First-principles data

Crystal; Symmetry; Case; Theory; Calculated bandgap energy [eV]
rhombohedral Fe3Si2; R-3m, no. 166; ε_biax = -2.25% in the (0001) plane, all other strains zero; DFT (r2SCAN); 0.00